DFT (r2SCAN) run on CaFeN2 (space group I-42d) finished: theoretical density = 4.16 g cm⁻³, cohesion energy = 4.63 eV/atom, electronic density of states at the Fermi level N(E_F) = 0.307 per eV per atom
DFT (PBEsol) run on silver copper sulfide (AgCuS) (space group Pnma) finished: theoretical density = 6.62 g cm⁻³ [observed: AgCuS (stromeyerite, Cmcm): density = 6.33 g/cm³ (calculated from X-ray cell)]
r²SCAN+U+rVV10 run on ThFeI5Br (space group P1) finished: theoretical density = 4.95 g cm⁻³, energy relative to the most stable decomposition products = 60 meV/atom
hybrid DFT (HSE06) run on ordered K1.5Na0.5O (space group Ibam) finished: ΔE_f = -1.0 eV/atom
optB86b-vdW run on clogauite-12H (Bi4PbTe4S3) finished: volume per atom = 31 Å³ per atom
hybrid DFT (HSE06) run on ScCuTe2 (space group P3m1) finished: computed E_g^dir = 1.50 eV
hybrid DFT (HSE06) run on sodium perrhenate (NaReO4) (space group Cmcm) finished: computed E_g^dir = 5.80 eV
DFT (PBE) run on U3Li3P4 (space group I-43d) finished: ΔE_f = -0.4 eV/atom